Simulation summary

Q: What does PBEsol give for a neutral Ga-on-Al antisite defect (site 1 of 3) in Ti6GaAl5 [No. 12] (36-atom simulation cell)?
A: The electronic DOS in a window of about ±0.4 eV centered on the Fermi energy is 0.845 states/eV per atom.